DFT results

## Ir3 Sb2 Te9 [Cmcm]
r2SCAN results
G: 22 GPa
elastic modulus (E): 55 GPa

## Ac1 As1 Cd1 Se1 [Pmmn]
DD-r2SCANH with spin-orbit coupling results
calculated band gap Eg: 1.00 eV

## Cs1 Pa1 Sb2 [P-3m1]
HSE06 results
calculated lowest direct bandgap: 1.61 eV
calculated Eg (with SOC): 1.12 eV

## O12 Pb4 Ti1 Zr3 [I4mm], hydrogen at an interstitial site (H_i)
the study of a defect (r2SCAN, against HSE06's band edges, with one trapped carrier's self-interaction removed) results
formation energy of the defect with the Fermi level at mid-gap, under growth conditions that favour it: -0.04 eV

## Br1 P1 Se1 [P21/c], (10-1) surface plane
the study of adsorption in HSE06 (starting from r2SCAN+rVV10's structures) results
HSE06 adsorption energy of CO: -0.01 eV

## Al9 As1 O16 [P3]
r2SCAN results
magnetization M: 0.00 μB/atom

## Ge1 S1 Se1 [C2/c]
r2SCAN+D4 results
bulk elastic modulus: 17 GPa

## Ba1 Cd1 O14 Ta3 Tl3 [R-3m]
G₀W₀@r2SCAN results
calculated Eg^G₀W₀: 2.11 eV

## 2H-MoSe2 [P63/mmc]
HSE06 results
calculated lowest direct bandgap: 1.87 eV
calculated Eg (with SOC): 1.47 eV
expt.: smallest direct gap = 1.55 eV (single crystal, 300 K, A exciton transition energy, exciton binding not added, piezoreflectance), band gap = 1.1 eV (n-type)

## K2 Rh3 Te6 [C2/m]
r2SCAN+rVV10 results
G: 13 GPa
elastic modulus (E): 35 GPa

## Mg16 N24 Re1 Sb7 [Pm]
r2SCANh results
calculated band gap Eg: 0.70 eV

## As1 Ge1 Ni4 [P21/m], (100) surface plane, non-spin-polarized
r2SCAN results
workfunction: 4.72 eV

## Cs1 Ir5 Sc1 Si2 [P4/mmm]
r2SCAN results
magnetization M: 0.00 μB/atom

## BS [R3m], (01-18) surface
r2SCAN+rVV10 results
remark: may be polar
surface energy: 1.01 J/m^2

## CsGa(NH2)F3 [P212121], (001) surface
r2SCAN results
valence band maximum below the vacuum level: 6.17 eV

## F2 N3 Th1 Y3 [R3m]
r2SCAN results
cell volume per atom: 14.9 Å3/atom